DFT results

Ga2Al2TeSe5 [P1, No. 1]
functional: PBEsol+D3(BJ)
remark: doubtful: it includes the strain energy of another functional's geometry
E_f: -0.57 eV/atom

chalcopyrite CdSnAs2 [I-42d], Au substituting for Sn, 1 in 8
functional: PBEsol
calculated energy of the lowest unoccupied state relative to the highest occupied state: 0.000 eV

TaNb4Ge3 [C2/c, No. 15], point defect Nb_{Ta}⁰, 32-atom cell, μi = μi(pure element)
functional: HSE06
remark: doubtful: it includes the strain energy of another functional's geometry
E_form: -0.18 eV

LuHCl, sheet
functional: PBEsol
work function φ: 3.25 eV

Hf2AsP [R-3m, No. 166], point defect Zr_{Hf}, 1 out of 32
functional: HSE06
electronic density of states near the Fermi level (within about 0.4 eV): 0.335 states/eV per atom

Sc2FeAg [P4/mmm], (110) surface, 6.6 Å film
functional: HSE06
remark: doubtful
calculated band gap: 0.00 eV

Ga2Al3N4P [R3m, No. 160], point defect As_{N} (site 3 of 4), 1 out of 12
functional: r2SCAN
a: 3.316 Å
unit-cell parameter c: 41.17 Å
average bond length at the dopant site (4 nearest neighbors): 2.318 Å
lattice volume change on a per-atom basis: 5.261 %

Ru4Co5 [I4/mmm, No. 139]
functional: HSEsol
calculated band gap: 0.00 eV